| compound | system | theory | remark | result |
|---|---|---|---|---|
| Cl-doped HfS<sub>2</sub> (P3̅m1), 2.08% Cl_S, 6.2×10²⁰ cm⁻³ | bulk layered material, ordered neutral dopants, lattice constants fixed at pristine r2SCAN+rVV10 values, SOC neglected | r²SCAN on r²SCAN+rVV10 geometries | not checked against measurements | Fermi level above the conduction band edge (undoped host with as many electrons in jellium) 0.112 eV |
| Ge-doped InN (P63mc, 2.78% of In sites substituted, 8.9×10²⁰ cm⁻³) | periodically repeated neutral dopants, lattice constants fixed at the undoped r2SCAN values, no SOC | LAK on r²SCAN geometries | not checked against measurements | Fermi level above the conduction band edge 1.523 eV |
| γ-polytype InSe (R3m) where Si occupies 3.12% of the In sites, dopant density 5.3 × 10²⁰ cm⁻³ | bulk vdW solid, neutral dopant array, site coordinated by 3 Se plus 1 In in the upper half of the layer (z), undoped-host lattice parameters from r2SCAN+rVV10, site point group 3m, SOC off | TASK on r²SCAN+rVV10 geometries | not checked against measurements; another form is close in energy, and other methods may prefer it; the sampled k-points may miss some valleys | Fermi level above the conduction band edge (undoped host with as many electrons in jellium) 0.687 eV |
| Zn<sub>2</sub>SnO<sub>4</sub> (P<sub>4122</sub>) with Sb at 3.12% of the Zn positions and a dopant density of 7.7×10^20 cm^-3 | periodically repeated neutral dopants, site with 4 O neighbors and point symmetry 2, r2SCAN lattice constants of the pristine host, no SOC | DFT-r2SCAN | not checked against measurements | Fermi level above the conduction band edge (undoped host with as many electrons in rigid bands) 0.966 eV; density of states at the Fermi level (undoped host with as many electrons in rigid bands) 1.5e+21 per eV per cm³ |